Calculated properties

U2SbN2 in P-3m1 by SevenNet-0 (machine-learned potential) -> bulk modulus B 100 GPa
IrPt4Al5 intermetallic in P4/mmm by BLYP -> calculated energy gap 0.00 eV
Pt5Cu7 intermetallic in Cm, +1.5% (001) biaxial strain by DFT-r2SCAN -> lattice parameter along the a axis 11.46 Å, lattice parameter b 3.816 Å, unit cell dimension c 8.257 Å, crystal density 14.76 g/cm³, nearest-neighbor distance averaged over all atoms 2.565 Å, shortest Pt–neighbor distance in the first coordination shell 2.549 Å
Ti4SnC2Se in P-6m2 by DFT-r2SCAN -> atomic volume 14.2 A^3/atom